Calculated properties

Q: What does DFT (PBEsol) give for HfSiC2 (space group Cm, no. 8) (shear strain of +2.25% between the [010] and [100] directions)?
A: The hole effective mass (harmonic mean over directions) is 1.633 m_0, the elastic strain energy is 1.025 meV atom⁻¹ and the shear component of the stress tensor is 1.142 GPa.

Q: What does DFT (r2SCAN) give for SiGeP2O (space group P21, no. 4)?
A: The hole effective mass (harmonic mean over directions) is 0.764 m_0.

Task: estimate the DFT (PBEsol) result for α-germanium nitride (remark: doubtful).
Answer: hole effective mass (harmonic mean over directions) 1.357 m_0

Q: What does DFT (LDA) give for Al3BP2As2 (space group Pmm2, no. 25)?
A: The hole effective mass (harmonic mean over directions) is 0.296 m_0, the Hill shear modulus is 53.90 GPa, the E_Hill is 135.4 GPa, the isotropic Poisson ratio (VRH) is 0.256 and the empirical Vickers hardness estimate is 8.139 GPa.

Task: estimate the DFT (PBE) result for ordered PbZr0.5Ti0.5O3 (space group Pmm2, no. 25) (+1.2% isotropic strain within the (010) plane) (remark: doubtful).
Answer: hole effective mass (harmonic mean over directions) 0.587 m_0

Q: What does DFT (PBEsol) give for titanium zirconium oxide (TiZr2O6) (space group Immm, no. 71) (at 4 GPa) (remark: doubtful)?
A: The hole effective mass (harmonic mean over directions) is 0.657 m_0.

Task: estimate the DFT (PBE) result for ordered GeS0.5Se0.25Te0.25 (space group Pm, no. 6) (-1% isotropic strain within the (001) plane).
Answer: hole effective mass (harmonic mean over directions) 0.541 m_0

Q: What does RPBE give for calcium sulfate (CaSO4) (space group F-43m, no. 216) (uniaxially strained by -1% along [111]) (remark: doubtful)?
A: The hole effective mass (harmonic mean over directions) is 4.236 m_0.

Task: estimate the r2SCAN+rVV10 result for In5Ga3Se5S3 (space group Pm).
Answer: hole effective mass (harmonic mean over directions) 0.301 m_0

Task: estimate the DFT (PBE) result for calcium bismuth tantalum oxide (Ca2BiTaO6) (space group P21/c, no. 14).
Answer: hole effective mass (harmonic mean over directions) 0.875 m_0

Task: estimate the DFT (LDA) result for a free-standing 2D crystal of tin disulfide (SnS2) (+3% equibiaxial in-plane strain).
Answer: hole effective mass (harmonic mean over directions) 0.477 m_0, elastic strain energy 17.95 meV atom⁻¹ and average in-plane stress σ2D (+ tensile, − compressive) 2.520 N/m

Task: estimate the revPBE+D3(BJ) result for Li4PCl (space group R-3m, no. 166) (+2% isotropic strain within the (0001) plane) (remark: doubtful).
Answer: hole effective mass (harmonic mean over directions) 0.533 m_0

Task: estimate the DFT (PBEsol) result for Ti2N2Se (space group Cmc21, no. 36) (remark: doubtful).
Answer: hole effective mass (harmonic mean over directions) 0.871 m_0

Task: estimate the DFT (PBEsol) result for MgZnSSe (space group P3m1) (+2.4% biaxial strain in the (0001) plane).
Answer: hole effective mass (harmonic mean over directions) 0.358 m_0, elastic strain energy 8.074 meV atom⁻¹ and mean biaxial stress (tension positive) 2.403 GPa

Q: What does DFT (PBEsol) give for magnesium silver selenide (Mg3Ag2Se4) (space group P-43m, no. 215)?
A: The hole effective mass (harmonic mean over directions) is 0.207 m_0, the Hill shear modulus is 12.21 GPa, the E_Hill is 33.90 GPa, the second-order elastic constant C11 is 64.37 GPa and the second-order elastic constant C12 is 43.57 GPa.

Q: What does DFT (LDA) give for a free-standing 2D crystal of lead iodide (PbI2)?
A: The hole effective mass (harmonic mean over directions) is 0.996 m_0 and the mean in-plane stiffness (2D Young's modulus) is 14.27 N/m.